Simulation summary

We ran DD-PBE0 on HSE06 geometries on a defect pair of antisite gallium on the arsenic sublattice and an arsenic vacancy in gallium arsenide (GaAs) (charge +2, spin 1/2, about Cs symmetry, nucleus: As with 4 Ga at 2.44 to 2.47 Å, 3.99 Å from the atom with the most spin, mean of 2 alike) (remark: probably depends on the cell's size; the isotropic part lacks core polarization) and found that its ⁷⁵As isotropic hyperfine coupling constant a_iso is 36.1 MHz and its b(⁷⁵As) (anisotropic hf term, A∥ = a + 2b) is 25.4 MHz.